First-principles data

HSEsol gives P substituting for Al in CuAl2O4 (I41/amd) (1 in 8) a net μ_spin per cell of 2 Bohr magnetons and a maximum atom-resolved spin moment of 0.470 Bohr magnetons.
BEEF-vdW predicts that Au substituting for Si in Zn2SiO4 (I-42d) (1 in 4) has a net μ_spin per cell of 0.999 Bohr magnetons and a maximum atom-resolved spin moment of 0.275 Bohr magnetons.
TASK predicts that a neutral V_Mg center in Ba2Mg2Sb2O (P63/mmc) (calculated in a cell of 42 atoms) (remark: doubtful: the moment doesn't fit the electron count, so bands are partly filled on this k-mesh) has a net μ_spin per cell of 1.343 Bohr magnetons and a maximum atom-resolved spin moment of 0.155 Bohr magnetons.
WC predicts that a neutral H_i center in Cs3SO4F (P-43m) (calculated in a cell of 36 atoms) has a net μ_spin per cell of 1 Bohr magnetons.
r²SCAN+D3(BJ)-ATM gives a N_O center (4-fold site) in LiO2 (P21/c) (substitution level 1/32) (remark: doubtful: the cell isn't fully relaxed) a net μ_spin per cell of 3 Bohr magnetons and a maximum atom-resolved spin moment of 0.355 Bohr magnetons.
DFT-PBEsol gives a Ti_Cd center in wurtzite-stannite Cu2CdSiS4 (substitution level 1/4) a net μ_spin per cell of 1.953 Bohr magnetons and a maximum atom-resolved spin moment of 1.331 Bohr magnetons.
DFT-r2SCAN gives Hf substituting for Gd (site 1 of 2) in Gd2O3 (Ia-3) (1 in 16) (remark: doubtful) a net μ_spin per cell of 105 Bohr magnetons and a maximum atom-resolved spin moment of 6.923 Bohr magnetons.
DFT-r2SCAN gives a Rh_Si center in wurtzite SiC (substitution level 1/36) (remark: doubtful) a net μ_spin per cell of 1 Bohr magnetons and a maximum atom-resolved spin moment of 0.360 Bohr magnetons.
WC predicts that a Bi_S center (site 2 of 3) in Cd3Zn4S3Te4 (R3m) (substitution level 1/9) (remark: doubtful) has a net μ_spin per cell of 0.002 Bohr magnetons and a maximum atom-resolved spin moment of 0.001 Bohr magnetons.
DFT-r2SCAN gives a neutral V_Fe center in FeCo3 (R-3m) (calculated in a cell of 36 atoms) (remark: doubtful) a net μ_spin per cell of 72.11 Bohr magnetons.
HSE12s predicts that a neutral V_Zn center (next to 2 S and 2 Se) in CdZn3S3Se (Pma2) (calculated in a cell of 32 atoms) (remark: doubtful) has a net μ_spin per cell of 2 Bohr magnetons.
DFT-PBEsol predicts that Pd substituting for Co in RuFeCoGa (F-43m) (1 in 8) (remark: doubtful: two programs disagree under PBEsol) has a net μ_spin per cell of 35.1 Bohr magnetons.
rSCAN gives a Sc_Pb center in β-PbO2 (P42/mnm) (substitution level 1/8) (remark: doubtful) a net μ_spin per cell of 0.000 Bohr magnetons and a maximum atom-resolved spin moment of 0.000 Bohr magnetons.
r²SCAN+D3(BJ)-ATM gives a neutral H interstitial in Zn8SeTe7 (P3m1) (48-atom cell) (remark: doubtful: the moment doesn't fit the electron count, so bands are partly filled on this k-mesh) a net μ_spin per cell of 0.645 Bohr magnetons and a maximum atom-resolved spin moment of 0.184 Bohr magnetons.
TASK predicts that a Ru_Fe center in La2FeAlO6 (I4/m) (substitution level 1/4) (remark: not the ground state) has a net μ_spin per cell of 16 Bohr magnetons and a maximum atom-resolved spin moment of 4.204 Bohr magnetons.
EV93 gives a neutral Bi_i center in CsMg4SbBi2 (P4/mmm) (calculated in a cell of 32 atoms) (remark: doubtful) a net μ_spin per cell of 0.046 Bohr magnetons and a maximum atom-resolved spin moment of 0.006 Bohr magnetons.
r²SCAN-L gives Se substituting for Al in Sr2AlNbO6 (Fm-3m) (1 in 4) (remark: doubtful) a net μ_spin per cell of 0.333 Bohr magnetons and a maximum atom-resolved spin moment of 0.119 Bohr magnetons.
DFT-PBEsol gives Cu substituting for W in scheelite-type BaWO4 (I41/a) (1 in 4) a net μ_spin per cell of 1 Bohr magnetons and a maximum atom-resolved spin moment of 0.277 Bohr magnetons.
DFT-r2SCAN predicts that a neutral V_As center in Al4P3As (Amm2) (calculated in a cell of 32 atoms) has a net μ_spin per cell of 0.999 Bohr magnetons and a maximum atom-resolved spin moment of 0.066 Bohr magnetons.
r²SCAN+rVV10 predicts that a Ga_In center in ScInMn2O6 (R3) (substitution level 1/4) has a net μ_spin per cell of 32 Bohr magnetons and a maximum atom-resolved spin moment of 3.988 Bohr magnetons.
DFT-PBEsol predicts that a Sb_Pb center in PbTiO3 (P21/m) (substitution level 1/6) (remark: doubtful: the moment doesn't fit the electron count, so bands are partly filled on this k-mesh) has a net μ_spin per cell of 0.710 Bohr magnetons and a maximum atom-resolved spin moment of 0.116 Bohr magnetons.
DFT (LDA) gives a Se_I center (site 2 of 2) in InSnI3 (Cmcm) (substitution level 1/18) a net μ_spin per cell of 0.994 Bohr magnetons and a maximum atom-resolved spin moment of 0.230 Bohr magnetons.
rev-vdW-DF2+U gives a Sn_Bi center in Bi2MoO6 (P42/mnm) (25% Sn-doped) a net μ_spin per cell of 1 Bohr magnetons and a maximum atom-resolved spin moment of 0.904 Bohr magnetons.
DFT-PBEsol gives a neutral Ca interstitial in CaZnAsH (R-3m) (56-atom cell) (remark: doubtful) a net μ_spin per cell of 0.452 Bohr magnetons and a maximum atom-resolved spin moment of 0.015 Bohr magnetons.
mBEEF gives a neutral Cu_i center in MgZnCo4S8 (F-43m) (calculated in a cell of 28 atoms) (remark: doubtful: the moment doesn't fit the electron count, so bands are partly filled on this k-mesh) a net μ_spin per cell of 0.665 Bohr magnetons and a maximum atom-resolved spin moment of 0.290 Bohr magnetons.
DFT-r2SCAN gives a neutral Cu-on-Sn antisite in CuSnAsS4 (Imma) (28-atom cell) (remark: doubtful: the moment doesn't fit the electron count, so bands are partly filled on this k-mesh) a net μ_spin per cell of 1.638 Bohr magnetons and a maximum atom-resolved spin moment of 0.414 Bohr magnetons.
PBEsol+D3(BJ) predicts that a neutral V_N center (site 4 of 4) in SrMg3SnN4 (Cm) (calculated in a cell of 27 atoms) (remark: doubtful: the run may have ended in a false, metastable or unconverged electronic or spin state) has a net μ_spin per cell of 0.000 Bohr magnetons and a maximum atom-resolved spin moment of 0.000 Bohr magnetons.
DFT-PBEsol gives a Cu_Te center in alpha-TeO2 (substitution level 1/16) (remark: doubtful: the moment doesn't fit the electron count, so bands are partly filled on this k-mesh) a net μ_spin per cell of 0.556 Bohr magnetons and a maximum atom-resolved spin moment of 0.070 Bohr magnetons.
DFT (LDA) predicts that a Se_Ga center (3-fold site) in FeGa3 (P42/mnm) (substitution level 1/24) (remark: doubtful: the moment doesn't fit the electron count, so bands are partly filled on this k-mesh) has a net μ_spin per cell of 0.591 Bohr magnetons and a maximum atom-resolved spin moment of 0.203 Bohr magnetons.
DFT-HSE06 predicts that an In_Zn center in Zn3Al2Se6 (R3) (8.33% In-doped) (remark: doubtful) has a net μ_spin per cell of 1 Bohr magnetons.
DFT-PBEsol gives an Er_U center (site 1 of 3) in U3O8 (Cmcm) (substitution level 1/12) (remark: doubtful) a net μ_spin per cell of 7.52 Bohr magnetons and a maximum atom-resolved spin moment of 2.715 Bohr magnetons.
vdW-DF predicts that a Ni_Cu center in CuAs3O8 (C2/m) (substitution level 1/4) (remark: doubtful: the moment doesn't fit the electron count, so bands are partly filled on this k-mesh) has a net μ_spin per cell of 2.821 Bohr magnetons and a maximum atom-resolved spin moment of 1.550 Bohr magnetons.